[PBE] hexagonal tungstic oxide(11-20) (space group #191), 12.4 Å thick film: ionization potential (IP) = 7.0 eV
[PBEsol] ordered Zr0.5Ti0.5HfCN (space group #123), neutral Ti-site vacancy, periodic cell with 32 atoms: near-Fermi-level density of states (DOS, window half-width ≈ 0.4 eV) = 0.206 states/eV per atom
[r2SCAN] CuPt-ordered InGaAs2 (space group R3m), neutral As-on-In antisite, 28-atom cell: theoretical E_LUMO − E_HOMO = 0.000 eV
[SevenNet-0 (machine-learned potential)] ordered Mg0.5Cd0.5S0.5Se0.5(11-20) (space group #156), 4.2 Å thick film: E_surf = 0.3 J/m²